Computed values

SiGeO4 (I-4), +5.4% shear strain between [100] and [001] by r2SCAN meta-GGA => strain energy E$_{s}$ 3.352 meV atom⁻¹, shearing stress (τ) 1.291 GPa
hexagonal BTe$_{3}$O$_{3}$F$_{15}$ (P6$_{3}$/m, No. 176), -3% (0001) biaxial strain by r2SCAN+D3(BJ) => strain energy E$_{s}$ 4.841 meV atom⁻¹, avg. in-plane stress (+ = tension) -2.043 GPa